Pd3Ge (space group I4/mcm), Li substituting for Pd (13-fold site), 1 in 24 by r2SCAN+D3(BJ)-ATM -> density of states within about 0.4 eV of the Fermi level 0.286 states/eV per atom